{"compound": "rock salt Al0.83Sc0.17N with compensating vacancies on 2.08% of the cation sites and compensating vacancies on 2.08% of the N sites", "system": "stress-free, one quasi-random Al39Sc8N47 cell", "method": "r2SCAN+rVV10", "mean Bader charge of Al [e]": 2.53, "mean Bader charge of Sc [e]": 1.90, "mean Bader charge of N [e]": -2.42}
{"compound": "tetragonal (P42/nmc) ZrO2 with Al on 9.38% of the cation sites and V on 9.38% of the cation sites", "system": "stress-free, one quasi-random Zr26Al3V3O64 cell", "method": "r2SCAN+rVV10", "remark": "the tetragonal cell is distorted, and is tetragonal only on average", "mean Bader charge of Al [e]": 2.59, "mean Bader charge of Zr [e]": 2.69, "mean Bader charge of V [e]": 2.35, "mean Bader charge of O [e]": -1.32}
{"compound": "zinc blende AlN with Be on 6.25% of the cation sites and compensating vacancies on 2.08% of the N sites", "system": "stress-free, one quasi-random Al45Be3N47 cell", "method": "r2SCAN+rVV10", "mean Bader charge of Al [e]": 2.49, "mean Bader charge of Be [e]": 1.72, "mean Bader charge of N [e]": -2.49}
{"compound": "Ca/Si co-doped zinc-blende AlN (8.33% Ca and 8.33% Si, as fractions of cation sites)", "system": "stress-free, one quasi-random Al40Ca4Si4N48 cell", "method": "r2SCAN+rVV10", "mean Bader charge of Al [e]": 2.49, "mean Bader charge of Si [e]": 3.12, "mean Bader charge of Ca [e]": 1.42, "mean Bader charge of N [e]": -2.45}
{"compound": "monoclinic (P21/c) HfO2 with Al on 12.5% of the cation sites and compensating vacancies on 3.12% of the O sites", "system": "clamped to the polar phase's (111) plane at 0% biaxial strain, in its own lowest orientation, one quasi-random Hf28Al4O62 cell", "method": "r2SCAN+rVV10", "mean Bader charge of Al [e]": 2.59, "mean Bader charge of Hf [e]": 2.72, "mean Bader charge of O [e]": -1.40}
{"compound": "Mg+Sn co-substituted rocksalt AlN (cation-site fractions: 12.5% Mg, 12.5% Sn)", "system": "stress-free, one quasi-random Al36Mg6Sn6N48 cell", "method": "r2SCAN+rVV10", "mean Bader charge of Al [e]": 2.53, "mean Bader charge of Sn [e]": 2.27, "mean Bader charge of Mg [e]": 1.72, "mean Bader charge of N [e]": -2.40}
{"compound": "Zn+Zr co-substituted rocksalt AlN (cation-site fractions: 4.17% Zn, 4.17% Zr)", "system": "stress-free, one quasi-random Al44Zn2Zr2N48 cell", "method": "r2SCAN+rVV10", "mean Bader charge of Al [e]": 2.54, "mean Bader charge of Zr [e]": 2.38, "mean Bader charge of Zn [e]": 1.21, "mean Bader charge of N [e]": -2.48}
{"compound": "polar Pca2₁ ZrO2 containing Al on 12.5% of cation sites together with compensating O-site vacancies on 3.12% of O sites", "system": "stress-free, one quasi-random Zr28Al4O62 cell", "method": "r2SCAN+rVV10", "remark": "the polar phase is strongly distorted", "mean Bader charge of Al [e]": 2.59, "mean Bader charge of Zr [e]": 2.68, "mean Bader charge of O [e]": -1.38}
{"compound": "zinc-blende-type AlN alloyed with In at a cation fraction of 4.17%", "system": "stress-free, one quasi-random Al46In2N48 cell", "method": "r2SCAN+rVV10", "mean Bader charge of Al [e]": 2.49, "mean Bader charge of In [e]": 1.51, "mean Bader charge of N [e]": -2.45}
{"compound": "rocksalt-structured Al0.75Sc0.25N with substitutional Si (12.5% of cation sites) and charge-compensating cation vacancies (4.17% of cation sites)", "system": "stress-free, one quasi-random Al28Sc12Si6N48 cell", "method": "r2SCAN+rVV10", "mean Bader charge of Al [e]": 2.53, "mean Bader charge of Sc [e]": 1.90, "mean Bader charge of Si [e]": 3.10, "mean Bader charge of N [e]": -2.34}
{"compound": "Gd-substituted Al0.83Sc0.17N in the rocksalt structure (Gd cation-site fraction 4.17%)", "system": "stress-free, one quasi-random Al38Sc8Gd2N48 cell", "method": "r2SCAN+rVV10", "mean Bader charge of Al [e]": 2.53, "mean Bader charge of Sc [e]": 1.89, "mean Bader charge of Gd [e]": 1.87, "mean Bader charge of N [e]": -2.39}
{"compound": "zinc-blende-type Al0.67Sc0.33N alloyed with Gd at a cation fraction of 12.5%", "system": "stress-free, one quasi-random Al26Sc16Gd6N48 cell", "method": "r2SCAN+rVV10", "mean Bader charge of Al [e]": 2.48, "mean Bader charge of Sc [e]": 1.86, "mean Bader charge of Gd [e]": 1.83, "mean Bader charge of N [e]": -2.19}
{"compound": "wurtzite Al0.67Sc0.33N with Y on 16.7% of the cation sites", "system": "(0001) film at 0% biaxial strain, one quasi-random Al24Sc16Y8N48 cell", "method": "r2SCAN+rVV10", "mean Bader charge of Al [e]": 2.48, "mean Bader charge of Sc [e]": 1.88, "mean Bader charge of Y [e]": 1.96, "mean Bader charge of N [e]": -2.20}
{"compound": "P42/nmc-phase HfO2 with 12.5% Al and 6.25% Ge cation substitution, compensated by vacancies on 3.12% of the O sites", "system": "stress-free, one quasi-random Hf26Al4Ge2O62 cell", "method": "r2SCAN+rVV10", "remark": "the tetragonal cell is distorted, and is tetragonal only on average", "mean Bader charge of Al [e]": 2.59, "mean Bader charge of Hf [e]": 2.73, "mean Bader charge of Ge [e]": 2.53, "mean Bader charge of O [e]": -1.39}
{"compound": "Zn+Ta co-substituted rocksalt AlN (cation-site fractions: 16.7% Zn, 8.33% Ta)", "system": "stress-free, one quasi-random Al36Zn8Ta4N48 cell", "method": "r2SCAN+rVV10", "mean Bader charge of Al [e]": 2.54, "mean Bader charge of Ta [e]": 2.65, "mean Bader charge of Zn [e]": 1.20, "mean Bader charge of N [e]": -2.32}
{"compound": "AlN with dual cation substitution by Ca (16.7%) and Ti (16.7%) in the layered-hexagonal (h-BN-type) phase, layers held planar", "system": "stress-free, one quasi-random Al32Ca8Ti8N48 cell", "method": "r2SCAN+rVV10", "mean Bader charge of Al [e]": 2.50, "mean Bader charge of Ca [e]": 1.40, "mean Bader charge of Ti [e]": 2.05, "mean Bader charge of N [e]": -2.24}
{"compound": "Sc-substituted AlN in the layered hexagonal phase, kept flat, with Sc at 41.7% cation-site occupancy", "system": "clamped to the wurtzite phase's (0001) plane at -1% biaxial strain, one quasi-random Al28Sc20N48 cell", "method": "r2SCAN+rVV10", "mean Bader charge of Al [e]": 2.51, "mean Bader charge of Sc [e]": 1.85, "mean Bader charge of N [e]": -2.24}
{"compound": "Sc-substituted AlN in the layered hexagonal phase, kept flat, with Sc at 41.7% cation-site occupancy", "system": "stress-free, one quasi-random Al28Sc20N48 cell", "method": "r2SCAN+rVV10", "mean Bader charge of Al [e]": 2.51, "mean Bader charge of Sc [e]": 1.88, "mean Bader charge of N [e]": -2.25}
{"compound": "layered hexagonal (held flat) AlN with B on 16.7% of the cation sites", "system": "clamped to the wurtzite phase's (0001) plane at +2% biaxial strain, one quasi-random Al40B8N48 cell", "method": "r2SCAN+rVV10", "mean Bader charge of Al [e]": 2.52, "mean Bader charge of B [e]": 2.27, "mean Bader charge of N [e]": -2.47}
{"compound": "wz-AlN:Zn,Ti with 16.7% Zn and 16.7% Ti as percentages of all cation sites", "system": "(0001) film at +3% biaxial strain, one quasi-random Al32Zn8Ti8N48 cell", "method": "r2SCAN+rVV10", "mean Bader charge of Al [e]": 2.49, "mean Bader charge of Zn [e]": 1.11, "mean Bader charge of Ti [e]": 2.05, "mean Bader charge of N [e]": -2.19}
{"compound": "wurtzite Al0.67Sc0.33N with Ga on 25% of the cation sites", "system": "stress-free, one quasi-random Al20Sc16Ga12N48 cell", "method": "r2SCAN+rVV10", "mean Bader charge of Al [e]": 2.49, "mean Bader charge of Ga [e]": 1.64, "mean Bader charge of Sc [e]": 1.89, "mean Bader charge of N [e]": -2.08}
{"compound": "Al-doped monoclinic ZrO2 (P21/c) with Al on 6.25% of cation sites and charge-compensating vacancies on 1.56% of O sites", "system": "clamped to the polar phase's (001) plane at -2% biaxial strain, in its own lowest orientation, one quasi-random Zr30Al2O63 cell", "method": "r2SCAN+rVV10", "mean Bader charge of Al [e]": 2.59, "mean Bader charge of Zr [e]": 2.67, "mean Bader charge of O [e]": -1.36}
{"compound": "wz-AlN:Zn,Si with 8.33% Zn and 8.33% Si as percentages of all cation sites", "system": "(0001) film at -2% biaxial strain, one quasi-random Al40Zn4Si4N48 cell", "method": "r2SCAN+rVV10", "mean Bader charge of Al [e]": 2.50, "mean Bader charge of Zn [e]": 1.10, "mean Bader charge of Si [e]": 3.16, "mean Bader charge of N [e]": -2.44}
{"compound": "layered hexagonal (held flat) AlN with Be on 12.5% of the cation sites and Si on 12.5% of the cation sites", "system": "stress-free, one quasi-random Al36Be6Si6N48 cell", "method": "r2SCAN+rVV10", "mean Bader charge of Al [e]": 2.53, "mean Bader charge of Si [e]": 3.18, "mean Bader charge of Be [e]": 1.75, "mean Bader charge of N [e]": -2.51}